Mg2Si2SbP3 in C2, (001) surface
functional: r²SCAN
γ<sub>surf</sub>: 0.82 J/m²

OsMg<sub>3</sub>O<sub>6</sub>(11-23) in R-3
functional: r²SCAN
γ<sub>surf</sub>: 1.25 J/m²